MnTeMoO$_{6}$, neutral Mn vacancy in a sheet, 36-atom supercell | DFT-r2SCAN (remark: doubtful) | EA: 6.0 eV
CaTi$_{2}$O$_{4}$ (space group No. 63), Ta atom occupying a Ti lattice site, 1/12 substitution | DFT-r2SCAN | ΔE$_{sub}$: 2.2 eV
Ru2Co (space group P-3m1), Pd substituting for Ru, 1 in 18 | DFT-PBEsol | near-Fermi-level density of states (DOS, window half-width ≈ 0.4 eV): 1.301 states/eV per atom | DOS spin polarization near E$_{F}$: -5.33 % | highest spin magnetic moment among all atomic sites: 1.034 Bohr magnetons
YRhAuAg (space group No. 47), neutral Rh vacancy, pure-element reservoirs, 32-atom supercell | PET-OMat-S (machine-learned potential) | defect formation enthalpy ΔH$_{f}$: 1.2 eV
RuPtNi$_{2}$Al$_{4}$(110) (space group No. 99), slab thickness = 4.2 Å | DFT-HSE06 | calculated band gap: 0.0 eV
Ba2N (space group R-3m), (11-20) surface, 9.9 Å film | PET-OMat-S (machine-learned potential) | surface formation energy: 0.2 J/m²
Rb$_{2}$NaMnH$_{6}$ (space group No. 164), neutral Mn vacancy, pure-element reservoirs, 60-atom supercell | DFT-r2SCAN | defect formation enthalpy ΔH$_{f}$: 1.7 eV
BeZn3Se4 (space group R3m), (11-20) surface, 3.9 Å film | r2SCAN+rVV10 | surface formation energy: 0.4 J/m²
ZnV$_{2}$O$_{4}$ (space group No. 160) | DFT-r2SCAN | highest spin magnetic moment among all atomic sites: 1.643 Bohr magnetons [observed: ZnV2O4 (spinel): ordered moment = 0.6 μB (for V, approximate, below Néel temperature)]
TiAsS$_{4}$ (space group No. 10), 2D sheet, 2 layers thick | r2SCAN+D3(BJ) | average nearest-neighbor distance ⟨d$_{NN}$⟩: 2.412 Å | vertical height h between the lowest and highest atoms: 8.583 Å | mean layer spacing: 5.784 Å
BiInF6 (space group R-3) | DFT-r2SCAN | directionally averaged hole effective mass (harmonic mean): 1.245 m0
In$_{4}$Al$_{2}$N$_{3}$P$_{3}$ (space group No. 8), neutral In vacancy (next to 1 N and 3 P), 36-atom supercell | r2SCAN+SOC | near-Fermi-level density of states (DOS, window half-width ≈ 0.4 eV): 0.098 states/eV per atom